Computed values

crystal & symmetry & method & magnetic moment [μ_B/atom] \\
\hline
triclinic CuAs$_{2}$P$_{2}$Br & P$\bar{1}$, #2 & r2SCAN meta-GGA & 0.00 \\
triclinic ReTiPb$_2$O$_6$ & P-1, triclinic & HSE06 hybrid DFT & 0.00 \\
hexagonal ScCo$_{6}$Ge$_{6}$ & P6/mmm, #191 & r2SCAN meta-GGA & 0.00 \\
Pd5CdSe & P4/mmm & r2SCAN meta-GGA & 0.00 \\
tetragonal La$_{3}$MoN$_{5}$ & I4/mcm, #140 & r2SCAN+rVV10 & 0.00 \\
orthorhombic Na$_{2}$CaSe$_{2}$ & Pbcn, #60 & r2SCAN meta-GGA & 0.00 \\
tetragonal CuLi$_2$RbS$_2$ & I4/mmm, tetragonal & r2SCAN+rVV10 & 0.00 \\
tetragonal RbSb$_{2}$O$_{5}$F & I$\bar{4}$m2, #119 & r2SCAN+rVV10 & 0.00 \\